First-principles data

An Au-for-Ni substitution in NiO (space group Fm$\bar{3}$m) (doped with 12.5% gold) was studied in WC (remark: not the ground state; doubtful: the moment doesn't fit the electron count, so bands are partly filled on this k-mesh), where its cell spin magnetic moment equals 11.24 Bohr magnetons and its max. atomic spin moment m$_s$ equals 1.512 Bohr magnetons.
The neutral Se self-interstitial in KCr$_5$Se$_8$ (space group C2/m) (simulation box of 28 atoms) was studied in LDA, where its cell spin magnetic moment equals 30 Bohr magnetons and its max. atomic spin moment m$_s$ equals 3.390 Bohr magnetons.
Within r2SCAN+rVV10, a Re-for-Mn substitution in K$_2$MnCl$_4$Br$_2$ (space group I4/mmm) (sublattice concentration 1/4) is found to have a cell spin magnetic moment of 12 Bohr magnetons and a max. atomic spin moment m$_s$ of 3.056 Bohr magnetons.
The neutral Po self-interstitial in Pb$_2$Bi$_2$S$_3$Po$_2$ (space group P$\bar{3}$m1) (simulation box of 36 atoms) was studied in BEEF-vdW (remark: doubtful), where its cell spin magnetic moment equals 0.222 Bohr magnetons and its max. atomic spin moment m$_s$ equals 0.049 Bohr magnetons.
Li substituting for Sn in 2H-SnS2 (space group P-3m1) (16.7% Li) was studied in r2SCAN+rVV10, where its cell spin magnetic moment equals 3 Bohr magnetons and its max. atomic spin moment m$_s$ equals 0.390 Bohr magnetons.
Within PBEsol, a neutral Ga vacancy (site 1 of 2) in CrGa$_2$AlO$_6$ (space group R3) (simulation box of 40 atoms) is found to have a cell spin magnetic moment of 9 Bohr magnetons and a max. atomic spin moment m$_s$ of 2.369 Bohr magnetons.
Er substituting for Sc in wolframite-type ScNbO4 (space group P2/c) (1 in 4) was studied in MVS, where its cell spin magnetic moment equals 3 Bohr magnetons and its max. atomic spin moment m$_s$ equals 3.664 Bohr magnetons.
Within rVV10, a neutral C interstitial in SnGe2C (space group P-6m2) (32-atom cell) (remark: doubtful: the moment doesn't fit the electron count, so bands are partly filled on this k-mesh) is found to have a cell spin magnetic moment of 0.750 Bohr magnetons and a max. atomic spin moment m$_s$ of 0.201 Bohr magnetons.